Relaxed structures from a DFT study of Mo at the coincidence interface of Rh(111) with Ta-terminated WC-type TaN(0001)

They can include metastable forms and reference structures, such as a clean host or a free molecule. Learned potentials proposed many of the starting structures, and made any amorphous part.

A slab (MoN39Rh96Ta52, net moment 3.6 μB), relaxed in r2SCAN with the first 42 atoms held:
188
Lattice="10.7495 0 0 -5.3747 9.3093 0 0 0 34.85" pbc="T T F"
N 0.803 2.876 13.643
N 3.677 3.555 13.647
N -1.272 5.027 13.647
N 1.627 5.719 13.626
N 4.501 6.427 13.643
N -0.423 7.855 13.643
N 2.477 8.576 13.647
N 10.725 0.002 13.669
N 2.876 0.699 13.669
N 5.783 1.403 13.678
N 8.663 2.167 13.678
N 6.561 4.279 13.678
N -3.345 7.148 13.669
Ta 4.581 0.181 15.133
Ta 7.5 0.917 15.143
Ta -0.427 1.738 15.133
Ta 2.408 2.373 15.134
Ta 5.281 3.034 15.143
Ta 8.224 3.897 15.143
Ta 0.376 4.587 15.11
Ta 3.234 5.202 15.11
Ta 6.103 5.931 15.133
Ta -1.661 6.716 15.134
Ta 1.272 7.369 15.11
Ta 4.135 8.069 15.134
Ta -3.747 8.822 15.115
Rh 1.627 5.719 17.247
Rh 1.612 1.021 17.314
Rh 0.365 3.272 17.317
Rh 3.107 3.513 17.302
Rh -1.023 5.542 17.302
Rh 4.377 5.85 17.317
Rh 0.139 8.036 17.317
Rh -2.434 8.082 17.314
Rh 2.798 8.104 17.302
Rh 5.704 8.055 17.314
Rh 9.627 0.943 17.37
Rh 4.24 1.18 17.37
Rh 7.139 5.726 17.37
Rh 6.875 1.106 17.512
Rh 8.373 3.261 17.512
Rh 5.757 3.482 17.512
Mo -2.093 8.347 4.634
Ta 4.534 0.244 6.521
Ta 7.412 0.952 6.504
Ta -0.444 1.655 6.503
Ta 2.448 2.401 6.474
Ta 5.353 3.103 6.503
Ta 8.249 3.809 6.504
Ta 0.392 4.517 6.499
Ta 3.282 5.241 6.502
Ta 6.157 5.94 6.476
Ta -1.674 6.656 6.519
Ta 1.238 7.384 6.472
Ta 4.098 8.106 6.501
Ta -3.766 8.826 6.521
N 10.678 0.004 7.991
N 2.868 0.704 7.956
N 5.796 1.455 7.992
N 8.656 2.139 7.971
N 0.804 2.855 7.962
N 3.694 3.571 7.962
N 6.585 4.289 7.965
N -1.257 4.957 7.989
N 1.629 5.72 7.958
N 4.521 6.433 7.961
N -3.333 7.153 7.956
N -0.442 7.869 7.954
N 2.454 8.581 7.962
Ta 4.527 0.233 9.374
Ta 7.418 0.948 9.374
Ta -0.442 1.662 9.372
Ta 2.457 2.373 9.361
Ta 5.35 3.097 9.373
Ta 8.242 3.809 9.374
Ta 0.39 4.523 9.365
Ta 3.281 5.241 9.365
Ta 6.176 5.961 9.363
Ta -1.68 6.668 9.371
Ta 1.211 7.391 9.357
Ta 4.104 8.106 9.369
Ta -3.753 8.824 9.374
N 2.869 0.705 10.808
N 5.766 1.423 10.815
N 8.655 2.143 10.813
N 0.803 2.854 10.804
N 3.695 3.565 10.805
N 6.585 4.287 10.813
N -1.271 5.003 10.807
N 1.627 5.72 10.796
N 4.522 6.435 10.804
N -3.338 7.15 10.808
N -0.439 7.867 10.802
N 2.456 8.585 10.805
N 5.347 9.302 10.813
Ta 4.528 0.224 12.249
Ta 2.456 2.373 12.245
Ta 0.385 4.53 12.236
Ta 3.279 5.237 12.235
Ta 6.167 5.955 12.249
Ta -1.685 6.675 12.245
Ta 1.219 7.39 12.234
Ta 4.11 8.109 12.247
Ta -3.748 8.822 12.25
Ta 7.423 0.948 12.257
Ta -0.438 1.67 12.251
Ta 5.347 3.087 12.256
Ta 8.236 3.815 12.257
Rh 0.274 0.275 19.592
Rh 2.963 0.301 19.591
Rh 5.601 0.265 19.64
Rh 8.288 0.276 19.634
Rh -1.013 2.578 19.64
Rh 1.666 2.634 19.6
Rh 4.332 2.67 19.633
Rh -2.367 4.899 19.634
Rh 0.312 4.918 19.602
Rh 2.974 4.98 19.601
Rh 5.665 5.003 19.641
Rh -1.064 7.224 19.6
Rh -3.734 7.269 19.592
Rh 1.59 7.255 19.601
Rh 4.275 7.295 19.6
Rh 7.001 2.615 19.703
Rh 0.299 1.824 21.802
Rh 2.975 1.841 21.803
Rh 5.644 1.84 21.829
Rh 8.347 1.827 21.83
Rh -1.045 4.145 21.812
Rh 1.64 4.162 21.799
Rh 4.321 4.191 21.812
Rh 7.007 4.174 21.83
Rh -2.407 6.485 21.803
Rh 0.271 6.481 21.799
Rh 2.963 6.507 21.799
Rh 5.658 6.516 21.802
Rh -3.75 8.82 21.792
Rh -1.084 8.811 21.802
Rh 1.598 8.815 21.812
Rh 4.305 8.823 21.803
Rh 1.629 1.06 24.012
Rh 4.308 1.054 24.011
Rh 6.998 1.057 24.013
Rh 9.696 1.06 24.01
Rh 0.29 3.388 24.007
Rh 2.971 3.39 24.005
Rh 5.654 3.393 24.013
Rh 8.349 3.389 24.013
Rh -1.062 5.714 24.005
Rh 1.625 5.716 23.997
Rh 4.309 5.723 24.007
Rh 6.997 5.724 24.011
Rh -2.409 8.041 24.012
Rh 0.277 8.037 24.007
Rh 2.966 8.044 24.005
Rh 5.656 8.047 24.012
Rh 0.281 0.286 26.194
Rh 2.966 0.283 26.194
Rh 5.652 0.284 26.188
Rh 8.343 0.285 26.187
Rh -1.063 2.612 26.187
Rh 1.625 2.612 26.19
Rh 4.309 2.611 26.187
Rh 6.997 2.613 26.187
Rh -2.41 4.942 26.187
Rh 0.279 4.939 26.187
Rh 2.966 4.941 26.186
Rh 5.652 4.942 26.187
Rh -3.754 7.269 26.194
Rh -1.068 7.266 26.189
Rh 1.621 7.266 26.187
Rh 4.309 7.27 26.189
Rh 0.284 1.839 28.345
Rh 2.973 1.836 28.346
Rh 5.658 1.835 28.341
Rh 8.346 1.838 28.341
Rh -1.061 4.163 28.341
Rh 1.629 4.164 28.34
Rh 4.314 4.165 28.341
Rh 7 4.164 28.341
Rh -2.407 6.49 28.345
Rh 0.282 6.49 28.34
Rh 2.969 6.493 28.34
Rh 5.655 6.492 28.345
Rh -3.749 8.819 28.349
Rh -1.06 8.816 28.345
Rh 1.626 8.818 28.341
Rh 4.313 8.821 28.346

A slab (MoN39Rh96Ta52, net moment 4.7 μB), relaxed in r2SCAN with the first 42 atoms held:
188
Lattice="10.7495 0 0 -5.3747 9.3093 0 0 0 34.85" pbc="T T F"
N 0.803 2.876 13.643
N 3.677 3.555 13.647
N -1.272 5.027 13.647
N 1.627 5.719 13.626
N 4.501 6.427 13.643
N -0.423 7.855 13.643
N 2.477 8.576 13.647
N 10.725 0.002 13.669
N 2.876 0.699 13.669
N 5.783 1.403 13.678
N 8.663 2.167 13.678
N 6.561 4.279 13.678
N -3.345 7.148 13.669
Ta 4.581 0.181 15.133
Ta 7.5 0.917 15.143
Ta -0.427 1.738 15.133
Ta 2.408 2.373 15.134
Ta 5.281 3.034 15.143
Ta 8.224 3.897 15.143
Ta 0.376 4.587 15.11
Ta 3.234 5.202 15.11
Ta 6.103 5.931 15.133
Ta -1.661 6.716 15.134
Ta 1.272 7.369 15.11
Ta 4.135 8.069 15.134
Ta -3.747 8.822 15.115
Rh 1.627 5.719 17.247
Rh 1.612 1.021 17.314
Rh 0.365 3.272 17.317
Rh 3.107 3.513 17.302
Rh -1.023 5.542 17.302
Rh 4.377 5.85 17.317
Rh 0.139 8.036 17.317
Rh -2.434 8.082 17.314
Rh 2.798 8.104 17.302
Rh 5.704 8.055 17.314
Rh 9.627 0.943 17.37
Rh 4.24 1.18 17.37
Rh 7.139 5.726 17.37
Rh 6.875 1.106 17.512
Rh 8.373 3.261 17.512
Rh 5.757 3.482 17.512
Mo 3.695 3.565 4.596
Ta 4.512 0.261 6.493
Ta 7.425 0.93 6.498
Ta -0.46 1.662 6.498
Ta 2.46 2.383 6.507
Ta 5.338 3.095 6.508
Ta 8.268 3.822 6.496
Ta 0.419 4.518 6.49
Ta 3.285 5.231 6.503
Ta 6.153 5.933 6.494
Ta -1.68 6.674 6.5
Ta 1.189 7.409 6.491
Ta 4.119 8.123 6.496
Ta -3.751 8.791 6.496
N 2.885 0.677 7.977
N 5.756 1.392 7.981
N 8.661 2.138 7.967
N 0.776 2.875 7.977
N 3.695 3.569 7.981
N 6.603 4.316 7.979
N -1.272 5.003 7.954
N 1.594 5.718 7.972
N 4.552 6.446 7.977
N -3.334 7.154 7.956
N -0.439 7.866 7.954
N 2.453 8.591 7.964
N 5.345 9.297 7.965
Ta 4.523 0.223 9.369
Ta 7.415 0.947 9.371
Ta -0.438 1.664 9.369
Ta 2.452 2.374 9.372
Ta 5.351 3.091 9.376
Ta 8.238 3.812 9.368
Ta 0.381 4.529 9.363
Ta 3.28 5.244 9.368
Ta 6.178 5.961 9.37
Ta -1.682 6.675 9.363
Ta 1.215 7.388 9.36
Ta 4.109 8.105 9.367
Ta -3.745 8.824 9.367
N 2.869 0.703 10.813
N 5.765 1.42 10.816
N 8.656 2.143 10.813
N 0.799 2.855 10.807
N 3.696 3.566 10.806
N 6.587 4.285 10.815
N -1.273 5.005 10.804
N 1.626 5.721 10.798
N 4.522 6.436 10.807
N -3.337 7.151 10.81
N -0.44 7.867 10.803
N 2.458 8.588 10.806
N 5.349 9.302 10.811
Ta -0.439 1.67 12.249
Ta 2.455 2.373 12.245
Ta 0.384 4.53 12.235
Ta 3.279 5.238 12.235
Ta -1.685 6.675 12.244
Ta 1.219 7.391 12.234
Ta 4.111 8.11 12.246
Ta -3.748 8.822 12.249
Ta 4.528 0.224 12.25
Ta 7.423 0.948 12.255
Ta 5.348 3.086 12.255
Ta 8.236 3.814 12.255
Ta 6.167 5.955 12.25
Rh 0.276 0.277 19.592
Rh 2.966 0.302 19.591
Rh 5.604 0.266 19.64
Rh 8.29 0.278 19.634
Rh -1.011 2.58 19.64
Rh 1.669 2.636 19.6
Rh 4.334 2.671 19.633
Rh -2.364 4.9 19.634
Rh 0.315 4.92 19.602
Rh 2.976 4.982 19.601
Rh 5.667 5.004 19.64
Rh -1.062 7.226 19.6
Rh -3.732 7.27 19.592
Rh 1.592 7.257 19.601
Rh 4.278 7.296 19.6
Rh 7.003 2.616 19.703
Rh 0.303 1.826 21.802
Rh 2.979 1.843 21.803
Rh 5.648 1.842 21.829
Rh 8.351 1.829 21.829
Rh -1.041 4.147 21.812
Rh 1.644 4.165 21.799
Rh 4.325 4.193 21.812
Rh 7.011 4.176 21.83
Rh -2.403 6.488 21.803
Rh 0.275 6.483 21.799
Rh 2.967 6.509 21.798
Rh 5.662 6.518 21.802
Rh -3.746 8.822 21.791
Rh -1.08 8.813 21.802
Rh 1.602 8.817 21.812
Rh 4.309 8.826 21.802
Rh 1.634 1.063 24.012
Rh 4.312 1.057 24.011
Rh 7.003 1.06 24.013
Rh 9.701 1.063 24.01
Rh 0.295 3.391 24.007
Rh 2.976 3.393 24.005
Rh 5.659 3.396 24.013
Rh 8.354 3.392 24.013
Rh -1.057 5.717 24.005
Rh 1.63 5.719 23.998
Rh 4.314 5.726 24.007
Rh 7.002 5.727 24.011
Rh -2.404 8.044 24.012
Rh 0.282 8.04 24.007
Rh 2.971 8.047 24.005
Rh 5.661 8.05 24.012
Rh 0.286 0.289 26.194
Rh 2.971 0.287 26.194
Rh 5.658 0.287 26.188
Rh 8.348 0.289 26.186
Rh -1.057 2.616 26.187
Rh 1.631 2.615 26.189
Rh 4.315 2.614 26.187
Rh 7.003 2.616 26.187
Rh -2.404 4.945 26.187
Rh 0.285 4.942 26.187
Rh 2.972 4.944 26.186
Rh 5.658 4.945 26.188
Rh -3.748 7.272 26.194
Rh -1.062 7.269 26.189
Rh 1.627 7.27 26.186
Rh 4.315 7.274 26.189
Rh 0.29 1.842 28.344
Rh 2.979 1.839 28.345
Rh 5.664 1.839 28.341
Rh 8.351 1.841 28.342
Rh -1.055 4.167 28.341
Rh 1.634 4.168 28.34
Rh 4.32 4.168 28.341
Rh 7.006 4.168 28.342
Rh -2.401 6.493 28.345
Rh 0.288 6.493 28.34
Rh 2.975 6.496 28.34
Rh 5.661 6.495 28.345
Rh -3.743 8.822 28.349
Rh -1.054 8.82 28.345
Rh 1.631 8.822 28.341
Rh 4.319 8.825 28.345
